First-principles data

1. TiMoSi$_{4}$ [C2/m], (001) surface, slab thickness = 14.1 Å: DFT-HSE06 (remark: doubtful: it includes the strain energy of another functional's geometry) E$_{surf}$ 1.4 J/m²
2. Pt$_{3}$Ag$_{2}$ [I4/mmm], (110) surface, slab thickness = 7.8 Å: DFT-PBEsol E$_{surf}$ 1.7 J/m²
3. TaNb$_{2}$VN$_{4}$ [P3m1], (11$\bar{2}$0) surface, slab thickness = 5.8 Å: DFT-PBEsol E$_{surf}$ 3.1 J/m²
4. La$_{4}$Ir$_{2}$Rh [C2/m], (001) surface, slab thickness = 12.6 Å: PET-OMat-S (machine-learned potential) E$_{surf}$ 0.5 J/m²
5. BaZn [Pm$\bar{3}$m], (110) surface, slab thickness = 11.3 Å: vdW-DF-cx (remark: doubtful: it includes the strain energy of another functional's geometry) E$_{surf}$ 0.8 J/m²
6. Sr2As [I4/mmm], (100) surface, 9.5 Å film: DFT-r2SCAN E$_{surf}$ 0.4 J/m²
7. BaMgIn$_{3}$ [I$\bar{4}$m2], (100) surface, slab thickness = 4.8 Å: PET-OMat-S (machine-learned potential) E$_{surf}$ 0.6 J/m²
8. Zr2Ni4InGa [P-3m1], (10-10) surface, 7.2 Å film: DFT-r2SCAN E$_{surf}$ 2.2 J/m²
9. ZrRu$_{2}$Si$_{2}$ [I4/mmm], (100) surface, slab thickness = 8.1 Å: DFT-r2SCAN E$_{surf}$ 2.6 J/m²
10. BaRh2In [R-3m], (10-10) surface, 4.0 Å film: DFT (LDA) E$_{surf}$ 1.3 J/m²
11. Ba2MgSn6 [P-3m1], (11-20) surface, 13.9 Å film: r2SCAN+D3(BJ)-ATM E$_{surf}$ 0.6 J/m²
12. BaCuSi [P213], (001) surface, 13.1 Å film: HISS (remark: doubtful: it includes the strain energy of another functional's geometry) E$_{surf}$ 0.7 J/m²
13. SrTeO$_{4}$ [P2/c], (010) surface, slab thickness = 12.1 Å: DFT-HSE06 E$_{surf}$ 0.4 J/m²
14. Ca$_{2}$AuGa [Amm2], (110) surface, slab thickness = 9.1 Å: DFT-r2SCAN E$_{surf}$ 0.7 J/m²
15. Cr$_{2}$Fe$_{5}$ [I4/mmm], (001) surface, slab thickness = 9.6 Å: DFT-PBEsol E$_{surf}$ 4.0 J/m²
16. Pb$_{5}$Sn$_{2}$S$_{7}$ [P$\bar{1}$], (001) surface, slab thickness = 9.2 Å: DFT-PBEsol E$_{surf}$ 0.3 J/m²